| Compound | Symmetry | System | Method | Remark | Result |
|---|---|---|---|---|---|
| LiZnAsO4 | No. 82 | - | r2SCAN | - | lowest q = 0 optical phonon frequency ν_opt (minus sign if imaginary) 165.6 1/cm |
| Na2TiCrS4 | No. 10 | cell parameters taken from Na2TiCrSe4 | r2SCAN | - | largest atomic spin magnetic moment 3.157 μ_B |
| Heusler TiRu2Al | - | - | r2SCAN | - | ΔH_f -0.8 eV per atom |
| Ti2NbC2Si | No. 186 | - | PET-OMAD-S (machine-learned potential) | - | C44 160.8 GPa; ν_H 0.239; speed of sound (longitudinal, polycrystalline) 7.998 km s⁻¹; transverse acoustic velocity v_T in polycrystalline form 4.681 km s⁻¹; Debye temperature from elastic constants 673.5 K |
| ordered Mg0.5Zn0.5La2 | No. 123 | - | BEEF-vdW | - | average volume per atom 32 Å³ per atom |
| ZrSn2S2Se4 | No. 156 | - | rVV10 | without LO-TO splitting | highest Γ-point phonon frequency 295 1/cm |
| ordered Ta0.5Nb0.5Ga | No. 6 | - | HSE06 | - | average DOS within approximately ±0.4 eV of the Fermi level 0.205 states/eV per atom; ω_max(Γ) of the simulation cell 310.5 1/cm; mixing energy relative to NbGa and TaGa in the Cmcm structure -3.065 meV atom⁻¹ |
| CdAg2ZrS4 | I-4 | - | r2SCAN+rVV10 | - | calculated band gap 1.9 eV |